Zr3Cd2O8 [C2/m], -2.4% uniaxial deformation along [001] | r²SCAN | ΔE vs. the undeformed cell 4.096 meV/atom | tension-positive uniaxial stress -3.438 GPa
WLiRbO4 [I-4], -2.4% uniaxial deformation along [001] | r²SCAN | ΔE vs. the undeformed cell 0.840 meV/atom | tension-positive uniaxial stress -0.642 GPa
WC-type RuB, +3.6% (11-20) biaxial strain | PET-OMAD-S (machine-learned potential) | ΔE vs. the undeformed cell 47.78 meV/atom | average in-plane stress (tensile positive) 20.83 GPa
AuAg2Na3F6 [C2/m], +0.8% (001) biaxial strain | SevenNet-0 (machine-learned potential) | ΔE vs. the undeformed cell 0.230 meV/atom | average in-plane stress (tensile positive) 0.283 GPa
Ga2NP [R3m], -3% (0001) biaxial strain | SevenNet-0 (machine-learned potential) | ΔE vs. the undeformed cell 11.64 meV/atom | average in-plane stress (tensile positive) -3.797 GPa
GaHg2AgS4 [I-42m], +2% (001) biaxial strain, out-of-plane dimension fixed | PET-OMat-S (machine-learned potential) | ΔE vs. the undeformed cell 6.711 meV/atom | average in-plane stress (tensile positive) 2.102 GPa
La2Cs2SSe3 [P3m1], +0.75% (0001) biaxial strain | WC | ΔE vs. the undeformed cell 0.810 meV/atom | average in-plane stress (tensile positive) 0.509 GPa
CdMg3Te4 [P-43m], -1.5% [111] uniaxial strain, lateral dimensions fixed | OFR2 | ΔE vs. the undeformed cell 1.696 meV/atom | tension-positive uniaxial stress -0.979 GPa
Bi4Se3O4 [Amm2], -3.6% (010) biaxial strain, out-of-plane dimension fixed | GGA-PBEsol | ΔE vs. the undeformed cell 30.43 meV/atom | average in-plane stress (tensile positive) -7.631 GPa
orthorhombic GeS [Pnma], +1.6% uniaxial deformation along [001] | DFT-LDA (remark: doubtful: it relaxed to a cell whose proportions differ from the given one's by over 8%) | ΔE vs. the undeformed cell 0.482 meV/atom | tension-positive uniaxial stress 0.518 GPa
BaB2HfO6 [R-3], +2% [11-20] uniaxial strain, lateral dimensions fixed | r²SCAN | ΔE vs. the undeformed cell 4.063 meV/atom | tension-positive uniaxial stress 4.917 GPa
wurtzite AlN [P63mc], -1.5% biaxial strain in the (11-20) plane | DFT-LDA | ΔE vs. the undeformed cell 6.334 meV/atom | average in-plane stress (tensile positive) -6.093 GPa